DFT results

- Zn7Be8NiS16 [P1]: r2SCAN energy of formation -1.02 eV per atom
- Rh5Pb3 [Pbam]: r2SCAN energy of formation 0.01 eV per atom
- Lu11Y12PdO24(O2)12 [Cm]: r2SCAN energy of formation -3.06 eV per atom
- ZrPd4Au4 [I4/mmm]: r2SCAN energy of formation -0.45 eV per atom
- HfXe15N16H16O48F32 [Cm]: r²SCAN+D4 energy of formation -0.65 eV per atom
- Mg3Rh2Hg [P4/mmm]: r2SCAN energy of formation -0.43 eV per atom
- K2LiInAs2 [Cmce]: r²SCAN+rVV10 energy of formation -0.73 eV per atom
- AgHg2AlSe4 [I-42m]: HSE06+D3 energy of formation -0.49 eV per atom
- La2NiS [Cmcm]: r²SCAN+rVV10 energy of formation -1.31 eV per atom
- Sc3AsS [Pnma]: r2SCAN energy of formation -1.50 eV per atom
- PrCu4Al8 [I4/mmm]: r2SCAN energy of formation -0.34 eV per atom
- Sr4TmO(BO3)3 [Cm]: r²SCAN+rVV10 energy of formation -3.22 eV per atom
- kyawthuite (bismuth antimonate): HSE06 energy of formation -1.34 eV per atom
- Tl2Ti4(NO4)(PO4)5 [C2]: HSE06 energy of formation -2.27 eV per atom
- Ba2CoGe2O7 [P-421m]: HSE06 energy of formation -2.25 eV per atom
- Ni2HfSi [Pnma]: PBEsol energy of formation -0.80 eV per atom
- Ba5Ta4O15 [P-3m1]: LDA energy of formation -3.39 eV per atom
- Bi7ScGe6O24 [R3]: r²SCANh energy of formation -1.73 eV per atom
- BaRhSn4 [Cmcm]: r2SCAN energy of formation -0.51 eV per atom
- Ca7Ag16MgTe16 [P-3m1]: HSEsol energy of formation -0.78 eV per atom
- InTaSe2 [P-6m2]: r²SCAN+rVV10 energy of formation -0.75 eV per atom
- GdPdCd [P-62m]: r2SCAN energy of formation -0.69 eV per atom
- Ag2CuPSe4 [I-4]: r2SCAN energy of formation -0.17 eV per atom
- Pd2Se3 [Pmmn]: r2SCAN energy of formation -0.34 eV per atom